Crystal & Symmetry & Case & Functional & Result \\
\hline
LuPdCd & P-62m & wavelength: 633, thickness: 10 & DFT (PBE) & chroma C* 10; share of sunlight that a flat surface absorbs 35 %; transmittance of daylight through a film 10 nm thick 37 %; width of the hyperbolic range of photon energy 0.00 eV; contrast of the reflectance between polarisations at 633 nm 1 points \\
Zr3Si2 & P4/mbm & wavelength: 633, thickness: 10 & DFT (PBEsol) & chroma C* 4; share of sunlight that a flat surface absorbs 46 %; share of daylight that a film 10 nm thick passes 26 %; width of the hyperbolic range of photon energy 0.00 eV \\
HfVSb & I4/mmm & wavelength: 480, thickness: 10 & DFT (r2SCAN) & chroma C* 6; share of sunlight that a flat surface absorbs 47 %; share of daylight that a film 10 nm thick passes 26 %; width of the hyperbolic range of photon energy 0.00 eV \\
CaZn2Al2 & I4/mmm & wavelength: 633, thickness: 10 & DFT (PBEsol) & chroma C* 6; share of sunlight that a flat surface absorbs 36 %; share of daylight that a film 10 nm thick passes 16 %; width of the hyperbolic range of photon energy 0.00 eV \\